Computed values

1. HfCu4Zn4 (1 0 0) (I4/mmm, no. 139), 8.4 Å film: r2SCAN mean distance to the nearest neighbour 2.535 Å, distance between the film's outermost nuclei 6.976 Å, shortest distance between two atoms 2.497 Å
2. Co2AgSn4 (10-11) (R-3m, no. 166), 7.1 Å film: r2SCAN mean distance to the nearest neighbour 2.578 Å, distance between the film's outermost nuclei 5.801 Å, shortest distance between two atoms 2.515 Å
3. Sr2CaO3 (P-3m1), (10-10) surface, 9.2 Å film: HSE06 mean distance to the nearest neighbour 2.301 Å, distance between the film's outermost nuclei 7.872 Å, shortest distance between two atoms 2.165 Å
4. CsI4 (0 0 1) (P21/c, no. 14), 15.3 Å film: r2SCAN mean distance to the nearest neighbour 3.091 Å, distance between the film's outermost nuclei 14.37 Å, shortest distance between two atoms 2.809 Å
5. φ-AgIn2 (1 0 0), 10.2 Å film: r2SCAN mean distance to the nearest neighbour 2.849 Å, distance between the film's outermost nuclei 8.417 Å, shortest distance between two atoms 2.829 Å
6. ZrZn3 (0001) (P63/mmc, no. 194), 8.6 Å film: r2SCAN mean distance to the nearest neighbour 2.657 Å, distance between the film's outermost nuclei 6.551 Å, shortest distance between two atoms 2.612 Å
7. TaCo2In (1 1 0) (Fm-3m, no. 225), 4.3 Å film: r2SCAN mean distance to the nearest neighbour 2.511 Å, distance between the film's outermost nuclei 2.831 Å, shortest distance between two atoms 2.429 Å
8. VRh2 (0 1 0) (Pnma, no. 62), 8.1 Å film: r2SCAN mean distance to the nearest neighbour 2.416 Å, distance between the film's outermost nuclei 6.107 Å, shortest distance between two atoms 2.362 Å
9. NaRhF6 (0 0 1) (Fm-3m, no. 225), 12.5 Å film: r2SCAN mean distance to the nearest neighbour 1.905 Å, distance between the film's outermost nuclei 12.08 Å, shortest distance between two atoms 1.817 Å
10. TiNiCu2, (001) slab, about 10 Å thick ({001} on the underlying tetragonal axes), with Co for the outermost Cu: PBEsol mean distance to the nearest neighbour 2.471 Å, height between the outermost atoms 8.883 Å, distance from a replaced site to the nearest atom of the rest of the film 2.450 Å
11. Sc4ZrPd5 (1 1 0) (P4/mmm, no. 123), 6.8 Å film: r2SCAN mean distance to the nearest neighbour 2.758 Å, distance between the film's outermost nuclei 4.786 Å, shortest distance between two atoms 2.664 Å
12. Cs2SnCl2At2 (1 0 0) (I4/mmm, no. 139), 8.3 Å film: HSE06 mean distance to the nearest neighbour 3.160 Å, distance between the film's outermost nuclei 5.677 Å, shortest distance between two atoms 2.709 Å